Simulation summary

r2SCAN run on amorphous indium gallium zinc oxide with an atomic ratio of In:Ga:Zn = 2:1:2, O atom (bonded to 2 In and 1 Zn at 1.93 to 2.19 Å), pristine structure from quench run 5 (remark: such values missed their lab check; a learned potential made the glass) finished: quadrupole coupling C_Q of ¹⁷O = 5.43 MHz, field-gradient asymmetry η = 0.19
HSE06 on r2SCAN geometries run on amorphous indium gallium zinc oxide with an atomic ratio of In:Ga:Zn = 2:1:3, O atom (of a hydroxyl; neighbours Zn at 1.95 Å (which has 4 O), Zn at 2.03 Å (5 O), In at 2.40 Å (5 O); H at 0.970 Å; 0.97 Å from the defect) at interstitial H (charge -1; as a hydroxyl; nearest metals Zn at 2.5 Å, Zn at 2.5 Å, In at 2.7 Å, Ga at 2.7 Å and Zn at 3.2 Å) (remark: such values missed their lab check; a learned potential made the glass; it may ionize in a larger cell; metals trap two of the electrons, and in HSE06 such forms are almost never as stable as charge +1) finished: quadrupole coupling C_Q of ¹⁷O = -6.11 MHz, field-gradient asymmetry η = 0.59
r2SCAN run on amorphous indium gallium zinc oxide with an atomic ratio of In:Ga:Zn = 3:1:1, O atom (neighbours Ga at 1.86 Å (which has 4 O), In at 2.03 Å (4 O), Zn at 2.07 Å (4 O); 2.88 Å from the defect) at an O vacancy (charge +2; the missing O was bonded to 4 In; nearest metals In at 2.2 Å, In at 2.5 Å, In at 2.6 Å, In at 2.7 Å and In at 3.1 Å) (remark: such values missed their lab check; a learned potential made the glass) finished: quadrupole coupling C_Q of ¹⁷O = 4.31 MHz, field-gradient asymmetry η = 0.78
r2SCAN run on amorphous indium-zinc oxide (1:1 In:Zn), O atom (bonded to 1 In and 3 Zn at 1.90 to 2.16 Å), pristine structure from quench run 6 (remark: such values missed their lab check; a learned potential made the glass) finished: quadrupole coupling C_Q of ¹⁷O = 3.17 MHz, field-gradient asymmetry η = 0.79